According to PBEsol+U, CdTe2Zn [P-4m2] has a lowest zone-centre optic mode frequency (negative when imaginary) of 44.94 cm⁻¹.

According to PBE, HT-clinoenstatite MgO3Si (-0.5% [100] uniaxial strain) has a static dielectric constant of 7. In the lab, unstrained MgO3Si (phase not stated) shows a static permittivity of 6 (ceramic, at 1 MHz).

According to PBE+D3(BJ), CsFLaN [R3m] (-1.5% [11-20] uniaxial strain) has an elastic strain energy of 1.411 meV/atom and a uniaxial stress σ (positive in tension) of -1.338 GPa.

At the MS2 level, a 2D slab of Bi5SbSeTe8 (in-plane εxx = εyy = +1%) shows a valence band maximum below the vacuum level of 5.4 eV.